Computed values

With r2SCAN meta-GGA, we obtain for ZrPt<sub>5</sub>As in P4/mmm, #123 an electrons per atom (filled shells, Zr 4d) of 2.8, a band centre from the Fermi level (filled shells, Zr 4d) of -4.32 eV, an electrons per atom (filled shells, Pt 5d) of 8.9, a band centre from the Fermi level (filled shells, Pt 5d) of -4.07 eV, an electrons per atom (filled shells, As 4s) of 1.7 and a band centre from the Fermi level (filled shells, As 4s) of -12.77 eV.
With r2SCAN meta-GGA, we obtain for Cs<sub>2</sub>TlAsF<sub>6</sub> in Fm-3m, #225 an electrons per atom (filled shells, As 4s) of 1.8, a band centre from the valence band top (filled shells, As 4s) of -8.43 eV, an electrons per atom (filled shells, As 4p) of 1.2, a band centre from the valence band top (filled shells, As 4p) of -6.66 eV, an electrons per atom (filled shells, F 2p) of 5.6 and a band centre from the valence band top (filled shells, F 2p) of -4.75 eV.
Calculations on C<sub>6</sub>H<sub>18</sub>O<sub>8</sub>P<sub>2</sub>Zn in C2/c, #15 with r2SCAN+rVV10 yield an electrons per atom (filled shells, P 3p) of 1.3, a band centre from the valence band top (filled shells, P 3p) of -4.94 eV, an electrons per atom (filled shells, O 2p) of 5.1 and a band centre from the valence band top (filled shells, O 2p) of -2.89 eV.
Calculations on C<sub>14</sub>H<sub>12</sub>MnN<sub>2</sub>O<sub>4</sub>S in P-1, #2 with r2SCAN+rVV10 yield an electrons per atom (filled shells, N 2p) of 3.4, a band centre from the valence band top (filled shells, N 2p) of -5.17 eV, an electrons per atom (filled shells, H 1s) of 0.7, a band centre from the valence band top (filled shells, H 1s) of -6.87 eV, an electrons per atom (filled shells, Mn 3d) of 5.2 and a band centre from the valence band top (filled shells, Mn 3d) of -1.50 eV.
With r2SCAN meta-GGA, we obtain for alpha-LiAlO<sub>2</sub> an electrons per atom (filled shells, Al 3p) of 0.7, a band centre from the valence band top (filled shells, Al 3p) of -3.53 eV, an electrons per atom (filled shells, O 2p) of 5.2 and a band centre from the valence band top (filled shells, O 2p) of -2.25 eV.
With r2SCAN+U, we obtain for BaCaMnF<sub>7</sub> in P2<sub>1</sub>/c, #14 an electrons per atom (filled shells, Ba 5p) of 6.0, a band centre from the valence band top (filled shells, Ba 5p) of -10.02 eV, an electrons per atom (filled shells, Mn 3d) of 4.8, a band centre from the valence band top (filled shells, Mn 3d) of -3.60 eV, an electrons per atom (filled shells, F 2p) of 5.7 and a band centre from the valence band top (filled shells, F 2p) of -3.22 eV.
With r2SCAN+rVV10, we obtain for C<sub>6</sub>H<sub>13</sub>HgNO<sub>2</sub>Se in P2<sub>1</sub>, #4 an electrons per atom (filled shells, N 2p) of 4.0, a band centre from the valence band top (filled shells, N 2p) of -6.24 eV, an electrons per atom (filled shells, H 1s) of 0.6, a band centre from the valence band top (filled shells, H 1s) of -5.72 eV, an electrons per atom (filled shells, Hg 5d) of 9.8 and a band centre from the valence band top (filled shells, Hg 5d) of -6.17 eV.
Calculations on Ba<sub>3</sub>In<sub>2</sub>P<sub>4</sub> in Pnnm, #58 with r2SCAN+rVV10 yield an electrons per atom (filled shells, Ba 5p) of 6.0, a band centre from the valence band top (filled shells, Ba 5p) of -13.03 eV, an electrons per atom (filled shells, In 5s) of 1.1, a band centre from the valence band top (filled shells, In 5s) of -5.93 eV, an electrons per atom (filled shells, In 5p) of 1.9 and an electrons per atom (filled shells, P 3p) of 4.4.
Calculations on Mg<sub>6</sub>InGa<sub>6</sub> in Immm, #71 with r2SCAN meta-GGA yield an electrons per atom (filled shells, In 5s) of 1.7, a band centre from the Fermi level (filled shells, In 5s) of -4.42 eV, an electrons per atom (filled shells, In 5p) of 1.9, a band centre from the Fermi level (filled shells, In 5p) of -2.93 eV, an electrons per atom (filled shells, Ga 4s) of 1.4 and a band centre from the Fermi level (filled shells, Ga 4s) of -6.02 eV.
With r2SCAN meta-GGA, we obtain for WMo2 in P-3m1 an electrons per atom (filled shells, W 5d) of 4.8, a band centre from the Fermi level (filled shells, W 5d) of -3.09 eV, an electrons per atom (filled shells, Mo 4d) of 5.2 and a band centre from the Fermi level (filled shells, Mo 4d) of -3.08 eV.
With r2SCAN meta-GGA, we obtain for Sc<sub>2</sub>Fe<sub>3</sub>Ir in P6<sub>3</sub>/mmc, #194 an electrons per atom (filled shells, Sc 3d) of 1.9, a band centre from the Fermi level (filled shells, Sc 3d) of -1.99 eV, an electrons per atom (filled shells, Fe 3d) of 6.7, a band centre from the Fermi level (filled shells, Fe 3d) of -2.61 eV, an electrons per atom (filled shells, Ir 5d) of 8.1 and a band centre from the Fermi level (filled shells, Ir 5d) of -3.30 eV.
With r2SCAN meta-GGA, we obtain for ZrPTe in Immm, #71 an electrons per atom (filled shells, Zr 4d) of 3.0, a band centre from the Fermi level (filled shells, Zr 4d) of -2.68 eV, an electrons per atom (filled shells, P 3p) of 3.5, a band centre from the Fermi level (filled shells, P 3p) of -3.20 eV, an electrons per atom (filled shells, Te 5s) of 1.8 and a band centre from the Fermi level (filled shells, Te 5s) of -11.10 eV.